Simulation summary

With r²SCAN, we obtain for MgGa3 (Pm-3m, cubic) an enthalpy of formation of -0.04 eV per atom.

Calculations on Mg23Sb3N3 (P4mm, tetragonal) with r²SCAN yield an enthalpy of formation of -0.36 eV per atom.